DFT results

- Ag4SeF2 [I4/mmm]: HSE06+D3 volumetric mass density 6.094 g/cm3, mean nearest-neighbour (NN) spacing 2.238 angstrom, a-axis length 5.000 angstrom, c 11.96 angstrom, mean distance d_avg of the 6 nearest atoms from the Se site 2.486 angstrom
- CaAgAs2 [P4/nmm]: DFT (PBEsol) volumetric mass density 6.036 g/cm3, mean nearest-neighbour (NN) spacing 2.798 angstrom, a-axis length 4.024 angstrom, c 10.12 angstrom, mean radius of the first coordination shell around the arsenic site 3.095 angstrom
- Zr6FeCd5 [Immm]: DFT (PBEsol) volumetric mass density 8.052 g/cm3, mean nearest-neighbour (NN) spacing 2.806 angstrom, a-axis length 4.815 angstrom, cell length b 7.043 angstrom, c 14.17 angstrom, mean radius of the first coordination shell around the cadmium site 3.168 angstrom
- YCuO3 [R-3c]: DFT (r2SCAN) volumetric mass density 6.254 g/cm3, mean nearest-neighbour (NN) spacing 2.001 angstrom, a-axis length 5.426 angstrom, c 12.52 angstrom, mean distance d_avg of the 9 nearest atoms from the Y site 2.515 angstrom
- BaSrSnO4 [Cmcm]: hybrid DFT (HSE06) volumetric mass density 6.195 g/cm3, mean nearest-neighbour (NN) spacing 2.188 angstrom, a-axis length 5.809 angstrom, cell length b 12.94 angstrom, c 5.813 angstrom, mean radius of the first coordination shell around the barium site 2.527 angstrom
- La2Co2Ga [R-3m]: DFT (r2SCAN) volumetric mass density 6.043 g/cm3, mean nearest-neighbour (NN) spacing 2.550 angstrom, a-axis length 4.120 angstrom, c 26.10 angstrom, mean distance d_avg of the 6 nearest atoms from the Ga site 2.436 angstrom
- SrTaSbO6 [P312]: hybrid DFT (HSE06) volumetric mass density 6.144 g/cm3, mean nearest-neighbour (NN) spacing 2.052 angstrom, a-axis length 5.324 angstrom, c 5.355 angstrom, mean distance d_avg of the 6 nearest atoms from the Sb site 1.986 angstrom
- MgMnIrPt [F-43m]: DFT (r2SCAN) (remark: not the ground state) volumetric mass density 13.20 g/cm3, mean nearest-neighbour (NN) spacing 2.671 angstrom, a-axis length 6.168 angstrom, mean distance d_avg of the 8 nearest atoms from the Ir site 2.671 angstrom